DFT results

(010) HfPdSi2 surface [Pmc21, #26], slab thickness = 13.9 Å by DFT (LDA) (remark: doubtful: it includes the strain energy of another functional's geometry) → surface energy γ 2.86 J/m²
BiSb3Se2Te4 [Pm] by PET-OMAD-S+D3(BJ) (machine-learned potential) → incompressibility 47 GPa
In7As5Sb2 [Immm, #71], neutral As interstitial (As_i), periodic cell with 28 atoms by DFT-r2SCAN → electronic DOS in a window of about ±0.4 eV centered on the Fermi energy 0.338 states/eV per atom
(110) Hf5Pd3 surface [P4/mmm, #123], slab thickness = 4.6 Å by r2SCAN+SOC → WF 3.93 eV
CaPtSn [P31m], Ga substituting for Sn, 1 in 9 by rev-vdW-DF2 → electronic DOS in a window of about ±0.4 eV centered on the Fermi energy 0.477 states/eV per atom
(11-20) MgCN2 surface [P63/mmc, #194], slab thickness = 6.5 Å by HSEsol → calculated minimum direct band gap 4.687 eV
(100) Ti2VSi2Ge surface [Cmmm, #65], slab thickness = 10.6 Å by r2SCAN+SOC → WF 4.07 eV
(010) Cu2ZnSiSSe3 surface [Cm, #8], slab thickness = 11.5 Å by DFT-HSE06 → conduction band minimum below the vacuum level 3.85 eV
Hf2Ta6SiGe3 [C2, #5] by r2SCAN-L → electronic DOS in a window of about ±0.4 eV centered on the Fermi energy 0.557 states/eV per atom
(010) Cs2Cd2OSe2 surface [C2/m, #12], slab thickness = 10.8 Å by DFT-PBEsol → conduction band minimum below the vacuum level 2.85 eV
SrS2O6, Cl-for-S substitution (Cl_S) in a sheet, x_Cl = 12.5% by WC → conduction band minimum below the vacuum level 4.79 eV
ordered Mg0.5Hg0.5Se [Pmn21, #31], neutral missing Mg atom (V_Mg), periodic cell with 32 atoms by r2SCAN-L → calculated widest band gap in the vicinity of the Fermi level 0.914 eV, calculated occupied-unoccupied gap 0.000 eV